Simulation summary

| Formula | Space group | Functional | Result | observed |
|---|---|---|---|---|
| orthorhombic Hf2Si (112) | Fddd, No. 70 | r2SCAN | vacuum work function 3.69 eV | - |
| rhombohedral Sn7GaNa | R3m, No. 160 | r2SCAN+rVV10 | atomic volume 31.1 Å3/atom | - |
| LiCu2VO4 | I-42m | r2SCAN+U+rVV10 | modulus of rigidity (G) 26.7 GPa; tensile modulus 73.7 GPa | - |
| α-B2O3 | P3_121, No. 152 | r2SCAN+rVV10 | formation enthalpy -2.58 eV per atom | formation enthalpy = -1272 kJ/mol (hexagonal) |